1T-HfSe2 (P-3m1), sheet, 4 layers by HSE06 → IP 5.96 eV
monoclinic copper germanium selenide (Cc), (010)-oriented surface, slab thickness = 11.9 Å by r2SCAN+rVV10 → IP 4.92 eV
monoclinic BiSbTe$_3$ (P2/m), two-dimensional crystal, 1L by HSE06 → IP 5.37 eV
zinc blende cadmium selenide, (110)-oriented surface, slab thickness = 10.8 Å by PBE+D3(BJ) → IP 5.63 eV; vs observed: CdSe (wurtzite, P63mc): ionisation energy = 6.62 eV ((110) face, photothreshold)
BiScSb$_2$Te$_6$, two-dimensional crystal by PBE (remark: doubtful) → IP 5.32 eV
chalcopyrite zinc tin arsenide, (110)-oriented surface, slab thickness = 10.3 Å by PBEsol → IP 4.86 eV
TiSiO4 (Cmmm), (010) surface, 6.2 Å film by PBE → IP 7.70 eV
chalcopyrite zinc germanium phosphide (I$\bar{4}$2d), (110)-oriented surface, slab thickness = 7.8 Å by PBE → IP 5.33 eV
rhombohedral HfSiC$_2$ (R3m), (11$\bar{2}$0)-oriented surface, slab thickness = 6.6 Å by HSE06@PBE → IP 4.21 eV
LiGaCl4 (C2/m), sheet, 3 layers by HSE06@PBE → IP 8.76 eV
rhombohedral yttrium orthoaluminate (R$\bar{3}$c), (11$\bar{2}$0)-oriented surface, slab thickness = 10.6 Å by PBE → IP 6.45 eV
tetragonal Na$_4$H$_3$F (P4/mmm), (110)-oriented surface, slab thickness = 7.2 Å by LDA → IP 4.58 eV